## bare rutile GeO2(110), etch step CHF3(g) → CHF2 (on 1 O) + F (on 1 Ge) (CHF3 breaking its C-F bond), 1.07 nm² cell
transition-state theory on RPBE//r2SCAN+rVV10 results
remark: not checked against measurements; a lower path may exist; sensitive to the slab's thickness
log10 of the reaction rate per free site in s⁻¹ from the gas phase at 1 Torr and 25 °C: -24.9
log10 of the reaction rate per free site in s⁻¹ from the gas phase at 1 Torr and 250 °C: -13.7
log10 of the reaction rate per free site in s⁻¹ from the gas phase at 1 Torr and 600 °C: -7.6

## Si vacancy near the interface between SiO₂ and relaxed Si₀.₅Ge₀.₅(001), 3.3 Å from interface 2 on the Si₀.₅Ge₀.₅ side, at a site with 2 Ge and 2 Si nearest neighbours
HISS results
remark: one site in one model; a nearby site is lower; a lower state of another sort isn't counted; includes a wider rearrangement of the stack; the same calculation in HSE06 missed its lab check
effective Hubbard correlation energy U of the defect at charge 0: 0.64 eV
effective Hubbard correlation energy U of the defect at charge -1: 0.55 eV

## pristine Cu(100), ordered monolayer of the carboxylic acid C7HF5O2 (R-COOH → RCOO* + ½ H2, R = pentafluorophenyl), 1-molecule cell, 2.63 molecules/nm²
r2SCAN+rVV10 on rev-vdW-DF2 geometries results
remark: this kind of calculation missed its lab check; such changes were mostly too negative
Φ_coated − Φ_uncoated: 0.01 eV

## amorphous In-Zn oxide (In:Zn = 1:2), O atom (bonded to 2 In and 2 Zn; to 2 In and 3 Zn without the defect; 3.44 Å from the defect) at an O vacancy holding two H (charge +2; as one H on metal and a hydroxyl; the missing O was bonded to 2 In and 2 Zn; nearest metals In at 2.1 Å, Zn at 2.1 Å, Zn at 2.4 Å, In at 2.8 Å and Zn at 3.0 Å)
r2SCAN meta-GGA results
remark: such values missed their lab check; a learned potential made the glass
¹⁷O quadrupole coupling C_Q (eQV_zz/h): 1.47 MHz
electric field gradient asymmetry parameter: 0.25

## 4H-SiC (P63mc), B on C's site next to S on C's site, 4H polytype, charge 0, spin 1/2, on the hexagonal site of C and the quasi-cubic site of C, about C1 symmetry, nucleus: Si with 4 C at 1.88 to 1.89 Å, 2.72 Å from the atom with the most spin
DD-PBE0 on HSE06 geometries results
remark: probably depends on the cell's size; rough, as it's sensitive to the k-mesh; the isotropic part lacks core polarization
Si-29 contact hyperfine constant: -31.4 MHz
A_dip(²⁹Si) (A∥ = A_iso + 2A_dip): -1.74 MHz

## m-HfO₂, yttrium–tin defect pair (Y_Hf–Sn_Hf), charge +1, spin 1, about C1 symmetry, nucleus: O with 3 Hf at 2.03 to 2.16 Å, 2.76 Å from the atom with the most spin
r2SCAN on HSE06 geometries results
remark: in a test radical the isotropic part was over 25% off the all-electron value
isotropic ¹⁷O hyperfine constant A_iso: -6.02 MHz
¹⁷O anisotropic HFCC A_aniso (A∥ = A_iso + 2A_aniso): -6.34 MHz

## orthorhombic Si2 Ti1 (Cmcm, no. 63), interstitial carbon, preferred site, C from CH₄ with H₂ evolution
r2SCAN+rVV10 on rescaled r2SCAN geometries results
remark: not checked against measurements
solution energy without ZPE correction: 3.69 eV
dissolution energy with r2SCAN zero-point correction: 3.15 eV

## cubic Al1 Ni1 (Pm-3m, no. 221), cleavage along a (110) plane doped with Cu at Ni sites, Cu coverage 2.16 nm⁻², i.e. 1 per 4 surface primitive cells, neutral supercell, 2.02 Å interplanar spacing at the cut, both fracture faces terminated by Ni and Al
r2SCAN meta-GGA results
rigid decohesion energy at an opening of 2.2 Å: 3.374 J/m^2
unrelaxed cleavage energy at full separation: 3.606 J/m^2

## otherwise clean (10-10)-oriented GaN surface, reaction N2H4(g) + CH3* → N2H3* + CH4(g) (exchange with a surface group; the molecule's H atom bonds to the surface group's C atom, and the rest of the molecule stays on the surface) at a surface Ga atom, with an H-terminated N neighbour, 1.32 nm² supercell
transition-state theory on ωB97M-V//r2SCAN+rVV10 results
remark: not checked against measurements
log10 of the reaction rate per free site in s⁻¹ from the gas at 1 Torr and 700 °C: 1.3
log10 of the reaction rate per free site in s⁻¹ from the gas at 1 Torr and 900 °C: 1.4
log10 of the reaction rate per free site in s⁻¹ from the gas at 1 Torr and 1100 °C: 1.5
log10 of the surface reaction rate constant in s⁻¹, starting from the adsorbed state, at 700 °C: 2.8
log10 of the surface reaction rate constant in s⁻¹, starting from the adsorbed state, at 900 °C: 4.7
log10 of the surface reaction rate constant in s⁻¹, starting from the adsorbed state, at 1100 °C: 6.0

## amorphous In-Zn mixed oxide with a molar In-to-Zn ratio of 1:3, O atom (neighbours Zn at 2.06 Å (which has 3 O), In at 2.12 Å (5 O), In at 2.17 Å (5 O), In at 2.33 Å (6 O); 2.72 Å from the defect) at an O vacancy (charge 0; the missing O was bonded to 1 In and 3 Zn; nearest metals Zn at 1.6 Å, Zn at 1.8 Å, Zn at 1.8 Å, In at 2.6 Å and Zn at 3.1 Å), 1 eV line broadening, absolute energy scale set by the measured peak of ZnO
r2SCAN with a full core hole results
remark: such values missed their lab check; a learned potential made the glass
oxygen K-edge photoabsorption onset (defined by σ reaching 0.25 Mb): 531.22 eV
center of gravity of the O K-edge absorption from 528 to 548 eV: 538.27 eV
energy position of peak 1 of 3 in the O K-edge X-ray absorption near-edge structure: 532.9 eV
O K-edge absorption peak energy (2nd of 3 peaks): 535.9 eV
hν at O K-edge XAS peak 3 of 3: 540.6 eV

## heavily Pb-doped 4H-SiC (P6_3mc) with 6.25% substitution on the C sublattice (3.0×10²¹ cm⁻³), periodic neutral impurity centers of 3m symmetry, hexagonal site with a first shell of 4 Si, pristine r2SCAN lattice vectors, non-SOC calculation
r2SCAN meta-GGA results
remark: not checked against measurements; the structure may be peculiar to so small a cell; another form is close in energy, and other methods may prefer it; the doped cell is a semimetal
ΔE_VBM (doped minus undoped, host cores aligned): -0.346 eV
unfolded spectral weight of the valence band maximum: 70 %
Pb character of the VBM: 0.4 %

## a-HfO₂/a-In₂O₃ stack, O vacancy with added 2 F (charge 0; 5.5 Å into the amorphous In2O3 from the interface; nearest its centre are In at 1.3 Å, F at 1.4 Å and O at 2.1 Å) in a stack
PBEsol on HSE06 geometries results
remark: atoms' shifts narrowly missed their lab check; one small model of the interface; includes a wider rearrangement of the stack
defect-induced In 3d BE shift in the initial-state approximation (one atom, 4.1 Å from the defect center): 0.10 eV
defect-induced O 1s BE shift in the initial-state approximation (one atom, 4.2 Å from the defect center): 0.08 eV
defect-induced O 1s BE shift in the initial-state approximation (one atom, 4.3 Å from the defect center): -0.22 eV
defect-induced O 1s BE shift in the initial-state approximation (one atom, 4.4 Å from the defect center): 0.01 eV
defect-induced In 3d BE shift in the initial-state approximation (one atom, 4.6 Å from the defect center): 0.06 eV
defect-induced O 1s BE shift in the initial-state approximation (one atom, 5.1 Å from the defect center): -0.03 eV

## Ge/MgO(100) (single adatom, bare surface)
r2SCAN+rVV10 results
remark: not checked against measurements
adsorption energy relative to the free atom (negative = bound): -1.807 eV

## Mg substitution for Si at the (112)[1-10] symmetric tilt GB in C11b-type WSi₂, one solute per 0.82 nm² of GB, occupying the Si site that is most compressed
r2SCAN meta-GGA results
remark: not checked against measurements
E_seg vs. substitutional solute in bulk WSi₂ (E_seg < 0: segregation favored): 0.04 eV

## amorphous In-Ga mixed oxide with a molar In-to-Ga ratio of 2:1, O atom (neighbours In at 2.09 Å (which has 4 O), In at 2.11 Å (6 O), In at 2.29 Å (5 O), In at 2.49 Å (7 O); 2.86 Å from the defect) at an O vacancy holding two H (charge 0; as two H on metals; the missing O was bonded to 2 In and 2 Ga; nearest metals In at 1.9 Å, Ga at 2.1 Å, In at 2.1 Å, Ga at 2.9 Å and Ga at 3.4 Å)
r2SCAN meta-GGA results
remark: such values missed their lab check; a learned potential made the glass; includes a lasting rearrangement of the glass
¹⁷O quadrupole coupling C_Q (eQV_zz/h): 2.07 MHz
electric field gradient asymmetry parameter: 0.11

## amorphous In-Zn mixed oxide with a molar In-to-Zn ratio of 5:1, In atom (bonded to 5 O at 2.07 to 2.32 Å), pristine, quenched model 6
LAK on r2SCAN geometries results
remark: such values missed their lab check, which had only other elements; a learned potential made the glass
indium-115 quadrupolar coupling C_Q: -244 MHz

## Ca/Sn co-doped zinc-blende GaN (12.5% Ca and 12.5% Sn, as fractions of cation sites), 0 GPa, Ga₃₆Ca₆Sn₆N₄₈ quasirandom supercell, single configuration
HSE06 on r2SCAN+rVV10 geometries results
remark: this method missed its lab check
calculated band gap (counting any defect levels): 1.91 eV

## scandium–oxygen bond rupture by H₂O₂ in water, with the oxygen–oxygen bond preserved, for the Sc(OH)₂(H₂O)–OSi(OH)₃ cluster representing scandium silicate, 3 addl. explicit H2O, 1 M etchant, alt. path (not lowest found), ligand association at the metal first
LC-ωPBE-D3(BJ)/SMD//B3LYP-D4 results
remark: this method missed its lab check; rough, as a constrained structure stands in for a saddle; the metal has fewer neighbors than in many solids, so may react far more easily than its film; the metal may hold too few waters; ωB97M-V's barriers on metals are below measured ones; forms with a further bridge, which can be much lower, were left out
Gibbs free energy barrier at 25 °C (largest rise from the reactants or any preceding minimum): 57.0 kJ/mol

## homogeneous gas reaction in which MoH₂Cl₂ and BH₃ swap ligands to yield MoH₃Cl and BH₂Cl
ωB97X-D3(BJ) results
newly formed Mo–H bond distance in product 1: 1.68 Å
Mayer bond index for the Mo-H bond formed in the first product: 0.98
charge on Mo in the first product from Hirshfeld population analysis: 0.55 e

## bare Mo(110), band of the antisymmetric Mo-O stretch of OH bonded to three Mo (one mode per cell) at the reacting site after the step H2O → OH* + H* (H2O dissociates at a bond to H), 1.1 nm² cell
rev-vdW-DF2 results
remark: such values missed their lab check in r2SCAN+rVV10; the product may have lower forms
harmonic frequency: 302 cm^-1

## Ni(iPr-dad)2 adsorbed on Ni/Si-terminated NiSi(111) precovered with 3.9 CH3 per nm², 1.54 nm² cell, iPr-dad: 1,4-diisopropyl-1,4-diazabutadiene
RPBE//rev-vdW-DF2 results
remark: the same calculation in rev-vdW-DF2 missed its lab check on clean surfaces; it binds differently on the clean surface
change in adsorbate binding energy from the clean surface (positive = weakened, negative = strengthened): -0.34 eV

## bare WC(0001), ending in W, ordered monolayer of the carboxylic acid C5H10O2 (R-COOH → RCOO* + ½ H2, R = butyl), 4.55 molecules per nm², 1 per cell
rev-vdW-DF2 results
remark: not checked against measurements; a carboxylate has bent over, and binds through its carbon too
energy of reaction per attached molecule starting from the unfunctionalised substrate and the gas (negative if downhill): -2.32 eV
area-normalised energy of reaction between the uncoated substrate and the vapour (negative when exothermic): -10.6 eV/nm²

## CoCp(CO)2 adsorbed on bare wurtzite ZnO(10-10), coverage 0.75 per nm², intact
RPBE-D3//r2SCAN+rVV10 results
remark: not checked against measurements
adsorption energy E_ads (negative = exothermic): -1.59 eV

## CuAu-I ordered InGaAs2 (P-4m2), Si on In's site next to a vacancy of In, an ordered alloy, in its lowest form at each charge
HSE06 hybrid DFT results
remark: the spin is unsure; not checked against measurements
formation energy relative to the unstrained crystal at -1.5% hydrostatic volume strain, defect charge 0: -228 meV
formation energy relative to the unstrained crystal at +1.5% hydrostatic volume strain, defect charge 0: 202 meV
E_form(ε_biax = -2%) − E_form(ε_biax = 0), (001) plane, q = 0: -418 meV
E_form(ε_biax = +2%) − E_form(ε_biax = 0), (001) plane, q = 0: 294 meV
formation energy at -1% strain under uniaxial stress along [100] (tetragonal axes) relative to the unstrained crystal, charge state 0, energetically most favourable orientation: -131 meV
formation energy at +1% strain under uniaxial stress along [100] (tetragonal axes) relative to the unstrained crystal, charge state 0, energetically most favourable orientation: 42 meV

## GaAs (F-43m), interstitial Zn at the As core of the perfect 60° dislocation, Burgers vector 1/2⟨110⟩, line along ⟨110⟩, glide plane (111), core structure: glide set, with a 5/7 ring and a single period, one defect per 16.0 Å of line
dielectric-dependent r2SCAN hybrid on r2SCAN geometries results
remark: the same calculation in r2SCAN missed its lab check in Si; the core shifts or is rebuilt, so it depends on the defects' spacing
segregation energy from the bulk (charge state +2) to the dislocation core (charge state 0), Fermi level at mid-gap, sign chosen so that positive means attraction: 2.15 eV

## otherwise H-covered diamond(001)-2×1, reaction PH2* → PH* + H* (decomposition of an adsorbed fragment; the group's H moves to a surface C atom that is bonded to its site) at the two atoms of one dimer (C-PH2 and bare C), 1.01 nm² cell
transition-state theory on ωB97M-V//r2SCAN+rVV10 with a CCSD(T) cluster correction results
remark: r2SCAN+rVV10 missed its lab check on barriers
log10 of the rate constant in s⁻¹ at 700 °C: 9.2
log10 of the rate constant in s⁻¹ at 900 °C: 9.9
log10 of the rate constant in s⁻¹ at 1100 °C: 10.4

## the reaction Mo(HBr)(NH)Br3* → Mo(NH)Br3* + HBr* on Mo/N-terminated β-Mo2N(001)
harmonic transition-state theory on rev-vdW-DF2 results
remark: this method missed its lab check on barriers
log10 of the forward rate coefficient in s⁻¹ at 200 °C: 4.5
log10 of the forward rate coefficient in s⁻¹ at 300 °C: 6.0
log10 of the forward rate coefficient in s⁻¹ at 400 °C: 7.1

## amorphous-phase Si₂N₂O, reaction Si-O + H2S → Si-SH + H-O of one molecule with one Si-O bond, at a typical Si–O–Si linkage of 163°, breaking bond 1.61 Å, target Si bonded to 1 O and 3 N, leaving O to 2 Si
r2SCAN+rVV10 results
remark: a learned potential made the glass; other bonds change too; the highest of 2 saddles; a higher saddle may lie on the way
ΔE_ZPE at the TS (vs. free gas + empty glass): 0.17 eV

## out-diffusion of O at the hexagonal MoSi₂(10-11) surface terminated by Si, 1.4 O/nm², subsurface (≤ 2.15 Å deep) → surface, most stable site of each
BEEF-vdW on rescaled rev-vdW-DF2 geometries results
remark: not checked against measurements; a host atom moved far off its site; the saddle leads to a state with a displaced host atom; not the effective barrier, as the route passes a lower minimum that would trap the atom
energy of the saddle point relative to the starting site, without zero-point energy: 0.06 eV

## fluorinated anatase TiO2(001), with 4.7 terminal F per nm², recoil ejection of O from the surface, O atom 1.90 Å below the topmost atom, with 3 O-Ti bonds to the surface, 13.44 eV recoil along the outward surface normal, 1.28 nm² cell, 0 K, single trajectory
r2SCAN molecular dynamics results
normal kinetic energy of the O atom at 4.3 fs: 12.27 eV
normal kinetic energy of the O atom at 8.93 fs: 9.73 eV
normal kinetic energy of the O atom at 13.35 fs: 6.93 eV
normal kinetic energy of the O atom at 19.82 fs: 4.55 eV
normal kinetic energy of the O atom at 27.53 fs: 3.01 eV
normal kinetic energy of the O atom at 36.82 fs: 1.84 eV

## a-In–Ga–Zn–O with cation ratio In:Ga:Zn = 1:1:4, O atom (bonded to 1 In, 1 Ga and 1 Zn; 3.00 Å from the defect) at an O vacancy holding one H (charge +1; as H on metal; the missing O was bonded to 1 In, 1 Ga and 2 Zn; nearest metals Ga at 1.8 Å, Zn at 2.0 Å, In at 2.5 Å, Zn at 2.6 Å and Ga at 3.2 Å)
r2SCAN meta-GGA results
remark: not checked against measurements; a learned potential made the glass; without the cell's charged background, about 0.2 eV higher per unit of positive charge; with the core hole its sign may differ
O 1s XPS binding energy shift (initial-state approximation) referenced to the mean of all O sites in the defect-free film: 0.15 eV
O 1s binding energy shift in the initial-state approximation, relative to the same atom without the defect: 0.29 eV

## α-cristobalite SiO₂(101) at 4.9 NH₂/nm², etch step (*O)3Si(OH) + H2O(g) + H2O(g) → (*O)2Si(OH)2 + *OH + H2O(g) (H2O breaking the Si-O back bond, with a second H2O as the proton's relay), supercell cross-section 1.63 nm²
r2SCAN+rVV10 results
remark: the surface is metastable, as it has a lower form
highest occupied orbital energy of the initial slab on the absolute vacuum scale: -6.13 eV
vacuum-referenced lowest unoccupied eigenvalue of the slab prior to the step: -0.61 eV
dipole change Δμ per cell along the outward surface normal (TS minus starting surface): 0.17 e Å